Q: What does GGA-PBE give for Ga2ScAlSe6 (gallium scandium aluminum selenide) (R3, rhombohedral)?
A: The formation energy is -0.8 eV/atom.

Q: What does PET-OMat-S (machine-learned potential) give for Hg2Zn7S3Te6 (Cm, monoclinic)?
A: The formation energy is -0.4 eV/atom.

Task: estimate the optB88-vdW result for Si3GeC2O4 (C2) (remark: doubtful: it includes the strain energy of another functional's geometry).
Answer: formation energy -1.4 eV/atom

Task: estimate the rev-vdW-DF2 result for SnC2Si9 (Cm) (remark: doubtful: it includes the strain energy of another functional's geometry).
Answer: formation energy 0.4 eV/atom